Calculated properties

reaction Ru(acac)2(CO)2* → Ru(acac)2(CO)* + CO* on Ru(0001) precovered with 5.0 H per nm², 1.59 nm² cell, acac: acetylacetonate
functional: harmonic transition-state theory on optB88-vdW//rev-vdW-DF2
remark: the same calculation in rev-vdW-DF2 missed its lab check on clean surfaces' barriers; the search may have missed a lower arrangement of the layer; may be too fast, as any rise to the separated fragments isn't counted
lg(k_fwd/s⁻¹) at 200 °C: 11.8
lg(k_fwd/s⁻¹) at 300 °C: 11.9
lg(k_fwd/s⁻¹) at 400 °C: 12.0